formula & symmetry & system & functional & remark & result \\
\hline
Au1 Cu3 Li16 & I4/m & - & MACE-MPA-0 (machine-learned potential) & - & elastic constant C$_{44}$ 19.15 GPa; frequency of the highest optical mode at Γ in the computed cell 376.5 cm-1; mixing enthalpy with respect to I4/m AuLi$_4$ and I4/m CuLi$_4$ 0.026 meV atom⁻¹; Poisson's ratio (Voigt–Reuss–Hill average) 0.329; polycrystalline longitudinal sound velocity 3.744 km s⁻¹; S-wave velocity of the polycrystalline material 1.889 km s⁻¹ \\
Ba4Te2PS7 & Cm & middle pair & MACE-MPA-0 (machine-learned potential) & - & E$_{int}$ of the pair (< 0 for attraction) -0.531 eV \\
GdCoC2 & Cc & - & PBEsol & - & avg. NN distance (C) 1.384 Å \\
CuNiCo6Al4 & I4/mmm & - & r2SCAN & - & calculated VBM–CBM gap 0.00 eV \\
CsAlH2 & Cmcm & - & PBEsol & - & S-wave velocity of the polycrystalline material 1.589 km s⁻¹; Debye temperature derived from elastic moduli 186.4 K \\
titanium trisulfide (TiS$_3$) & P2$_1$/m & Li-for-Ti substitution, substitution level 1/8 & r2SCAN+rVV10 & - & substitution energy E$_{sub}$ 4.40 eV \\
IrPt8 & I4/mmm & (001) surface, 7.8 Å film & r2SCAN+SOC & doubtful: it includes the strain energy of another functional's geometry & surface energy per unit area 2.09 J m⁻² \\
Co1 Mo1 Ni2 Si5 & I-4m2 & Re-for-Mo substitution, substitution level 1/5 & r2SCAN & - & unit-cell parameter a 3.759 Å; lattice parameter c 16.90 Å; mean distance between the dopant and its 10 nearest neighbours 2.591 Å; relative change in mean atomic volume -0.244 % \\
Mg3 Pd2 Ru1 Sn3 & P-62m & - & HSE06 & doubtful & electronic DOS in a window of about ±0.2 eV centered on the Fermi energy 0.382 states/eV per atom \\
Bi2 Sc6 Zn1 & P-62m & (10-10) face, film 6.7 angstroms in thickness & BEEF-vdW & - & vacuum work function 3.61 eV \\
Mg4 Sc1 Se5 & I4/mmm & - & rev-vdW-DF2 & - & electronic DOS in a window of about ±0.2 eV centered on the Fermi energy 0.256 states/eV per atom \\
Au1 Cs3 Ge4 & Pmmn & (001) face, film 12.2 angstroms in thickness & vdW-DF3-opt1 & - & ionisation energy 3.03 eV \\
Al2 Ge1 S1 & I-42d & (110) face, film 9.9 angstroms in thickness & r2SCAN & - & average distance from each atom to its closest neighbor 2.383 Å; extent of the slab's atomic coordinates along the surface normal 8.763 Å; shortest interatomic distance 2.312 Å \\
Mg3 Nb6 O11 & P-3m1 & Be-for-Mg substitution (4-fold site), substitution level 1/9 & r2SCAN & - & unit-cell parameter a 6.021 Å; lattice parameter c 7.430 Å; mean distance between the dopant and its 4 nearest neighbours 1.790 Å; relative change in mean atomic volume -1.412 % \\
In1 Nb8 & I4/mmm & (100) face, film 14.7 angstroms in thickness & HSE06 & - & calculated VBM–CBM gap 0.00 eV \\
Sn3Ge3Se5Te & P3m1 & neutral Ge-on-Sn antisite (site 2 of 3), 36-atom cell, from the pure elements & BLYP & doubtful: it includes the strain energy of another functional's geometry & energy of formation -0.08 eV \\